First-principles data

* Mg2FeGa3 (Cmcm, no. 63): DFT (r2SCAN) atomic volume 16.3 A^3/atom
* MoAl5 (P6322, no. 182): hybrid DFT (HSE06) near-Fermi-level density of states (DOS, window half-width ≈ 0.4 eV) 0.162 states/eV per atom
* Ta5VSi2 (P-4m2, no. 115): DFT (r2SCAN) (remark: doubtful: the cell and its end members may not have kept one structure) excess enthalpy over a mechanical mixture of Pm-3n V3Si and Pm-3n Ta3Si 27.87 meV/atom
* Ca9Ag18Cd2Ga16 (Cm), middle pair: DFT (r2SCAN) near-Fermi-level density of states (DOS, window half-width ≈ 0.4 eV) 0.465 states/eV per atom
* Ni2CuBi4 (P21/m), Li substituting for Cu, 1 in 4: hybrid DFT (HSE06) near-Fermi-level density of states (DOS, window half-width ≈ 0.4 eV) 0.297 states/eV per atom
* W2Mo2GeSi7 (P4mm, no. 99), neutral missing Mo atom (v_Mo) (next to 10 Si), 48-site supercell: DFT (r2SCAN) near-Fermi-level density of states (DOS, window half-width ≈ 0.4 eV) 0.142 states/eV per atom
* CoPt (P-3m1, no. 164): DFT (PBEsol) net magnetic moment μ 1.05 Bohr magnetons per atom [observed: CoPt (tetragonal, P4/mmm): saturation moment per atom 1.18 μB (low temperature)]
* GaAl3P3As (Amm2, no. 38), neutral P antisite on the Ga site (P_Ga), 32-site supercell: hybrid DFT (HSE06) calculated largest E_g near the Fermi energy 0.971 eV, calculated ε(lowest unoccupied) − ε(highest occupied) 0.211 eV
* CaPb4S5 (Immm), neutral S vacancy (site 1 of 3), 30-atom cell: DFT (PBEsol) calculated largest E_g near the Fermi energy 0.375 eV, calculated ε(lowest unoccupied) − ε(highest occupied) 0.375 eV
* TaCo2Al (Fm-3m, no. 225), As replacing Al (As_Al), 1 of 8 replaced: MACE-MPA-0 (machine-learned potential) substitution energy E_sub 1.78 eV
* ordered CsI0.5Br1.5 (Cm, no. 8): DFT (PBEsol) (remark: doubtful) electron effective mass 0.84 m_e
* ordered GaSe0.5S0.5 (Pm, no. 6), atomically thin sheet, layer count 1: r2SCAN+D3(BJ) (remark: doubtful) electron effective mass 0.45 m_e
* Hf5TiN6 (R32, no. 155), neutral B interstitial (B_i), 48-atom supercell, referenced to the pure elements: vdW-DF2 (remark: doubtful: it includes the strain energy of another functional's geometry) energy of formation 5.20 eV
* BaZrAs2O8 (P-3), Sb substituting for As, 1 in 6: DFT (PBEsol) substitution energy E_sub 1.14 eV
* DyNi2P2 (I4/mmm, no. 139): WC calculated electronic band gap 0.00 eV
* MgCrGaS4 (Imma, no. 74), neutral missing Mg atom (v_Mg), 28-atom supercell, referenced to the pure elements: DFT (PBEsol) energy of formation 4.01 eV
* LaYRh2Ge4 (C2/m, no. 12), neutral Ge self-interstitial (Ge_i), 32-site supercell: r2SCAN+SOC near-Fermi-level density of states (DOS, window half-width ≈ 0.4 eV) 0.324 states/eV per atom
* TiWO3 (C2/m), (100) surface, 10.4 Å film: DFT (r2SCAN) near-Fermi-level density of states (DOS, window half-width ≈ 0.2 eV) 0.489 states/eV per atom
* Sc4Si3GeO14 (P1, no. 1): DFT (PBEsol) electron effective mass 2.52 m_e
* (110)-oriented YZn2Ge2 surface (Cmcm, no. 63), 7.8 Å thick layer: hybrid DFT (HSE06) calculated electronic band gap 0.00 eV
* NbPt3 (I4/mmm, no. 139), Pd replacing Pt (Pd_Pt) (site 1 of 2), dopant: Pd, 6.67%: r2SCAN+SOC near-Fermi-level density of states (DOS, window half-width ≈ 0.4 eV) 0.512 states/eV per atom
* HfFeRhAl, film, in (110) orientation,, approximately 9 Å thick: HSE12 net magnetic moment μ 0.27 Bohr magnetons per atom
* (100)-oriented RuRh3 surface (I4/mmm, no. 139), 3.8 Å thick layer: PET-OMat-S (machine-learned potential) surface energy σ 2.50 J/m2
* SrAu3Zn2 (P6/mmm, no. 191), Ga replacing Zn (Ga_Zn), 1 of 12 replaced: r2SCAN+SOC near-Fermi-level density of states (DOS, window half-width ≈ 0.4 eV) 0.379 states/eV per atom